Calculated properties

formula, system, theory, remark, off-normal tilt of the molecular chains [deg]
(111) face of bare copper, "ordered monolayer of the alcohol C8H18O (R-OH → RO* + ½ H2, R = octyl), 4.55 molecules per nm², 1 per cell", rev-vdW-DF2, this kind of calculation missed its lab check; such tilts were far too large, 39
(110) face of bare molybdenum, "ordered monolayer of the carboxylic acid C12H24O3 (R-COOH → RCOO* + ½ H2, R = 11-hydroxyundecyl), 3.58 molecules per nm², 1 per cell", rev-vdW-DF2, "this kind of calculation missed its lab check; such tilts were far too large; a carboxylate has bent over, and binds through its carbon too", 52
clean monoclinic WO3(001), "ordered monolayer of the thiol C6H6S (R-SH → RS* + H*, R = phenyl, H* on a surface anion), 1.84 molecules per nm², 1 per cell", rev-vdW-DF2, "this kind of calculation missed its lab check; such tilts were far too large; protons moved, so the layer isn't quite the equation's product", 56